formula & symmetry & case & functional & remark & result \\
\hline
amorphous SiO$_2$ surface bearing 4.1 OH groups per nm² & - & reaction O-[C5H13O2Si]* + MoOCl4 → O-MoCl4(O[C5H13O2Si])* at a full inhibitor layer of trimethoxy(propyl)silane (bound by Si(nPr)(OMe)3 + H* → SiC5H13O2* + CH4O; 2.8 per nm²), less one molecule per cell,, 1.45 nm² supercell & rev-vdW-DF2//r²SCAN+rVV10 & not checked against measurements; one patch of a glass that a learned potential made; the slab has a lower form & reaction energy from the separated reactants to the adsorbed products 0.07 eV \\
ordered Hf$_{0.5}$Zr$_{0.5}$O$_2$ & Cmmm & Na in an interstitial position (Na$_{i}$) & r²SCAN with HSE06 band edges + a polaron self-interaction correction & the carriers may be the host's own; a lower state may be missing & ZPL for capture of a valence-band hole (initial charge state 0) 4.73 eV; E$_{rel}$ (h⁺ capture at q = 0) 0.85 eV; average phonon energy for hole capture in charge state 0 76 meV; lower limit of the Huang-Rhys parameter for hole capture at q = 0 11.2; classical energy barrier for hole capture by multiphonon emission at charge 0 4.41 eV; emission linewidth at 300 K for hole capture by the 0 charge state 0.63 eV \\
β-Si3N4(0001) with 6.0 NH2 and 6.0 NH per nm² & - & etch step (*N)2(*NH)SiF + HF(g) → (*N)2SiF2···*NH2 (HF adding across the Si-N back bond (to *NH); biaxially strained by -2%), 1.44 nm² cell & r²SCAN+rVV10 & this method missed its lab check on barriers; a lower path may exist & reaction barrier measured from the adsorbed initial state 1.18 eV; energy of the transition state with respect to the infinitely separated reactants 0.66 eV; reverse barrier height 0.53 eV \\
V_O near the Al$_2$O$_3$/In$_{0.5}$Ga$_{0.5}$As(001) interface (As-terminated In$_{0.5}$Ga$_{0.5}$As) & - & 5.2 Å into the amorphous Al2O3 from interface 1, the upper As-terminated (001) face of In0.5Ga0.5As against Al2O3, total charge +1, reaction: H in the O vacancy → the vacancy + H on a nearby anion & HISS & one path at one site in one model; the products have a lower arrangement; not checked against measurements & reverse reaction barrier 0.26 eV; reaction energy 3.22 eV \\
gaseous i-C3F7OCH3 & - & name: heptafluoroisopropyl methyl ether & r²SCAN-D4//ωB97X-D3(BJ) & - & adiabatic ionization energy (AIE) 10.31 eV \\
the reaction H2* → 2 H* on Si-terminated CoSi2(111) precovered with 8.1 Cl per nm² & - & 1.12 nm² cell & RPBE//rev-vdW-DF2 & not checked against measurements; the surface itself rearranges & energy of reaction with all species adsorbed separately -0.07 eV \\
Pca2₁ Hf$_{0.5}$Zr$_{0.5}$O$_2$ with 6.25% Ge on the cation sites & - & ε = 0% (biaxial), (111) film, Hf$_{15}$Zr$_{15}$Ge$_2$O$_{64}$ SQS supercell, uniform P reversal, oxygen moving across the cation planes via a Pbcm structure & DFT (r2SCAN) & the same calculation in r2SCAN+rVV10 missed its lab check; real films switch at far lower fields & forward-switching intrinsic E$_c$, from the steepest gradient of the energy–polarization path 18.9 MV/cm; intrinsic E$_c$ from the steepest slope of the path (backward) 20.4 MV/cm \\
amorphous InGaZnO$_4$ surface bearing 6.9 OH groups per nm² & - & reaction HfCl4 → HfCl3* + Cl*, 1.16 nm² supercell & rev-vdW-DF2//r²SCAN+rVV10 & not checked against measurements; one patch of a glass that a learned potential made; other bonds change too; the slab has a lower form & reaction energy to the adsorbed products relative to the separated reactants (annealed surface) -2.74 eV \\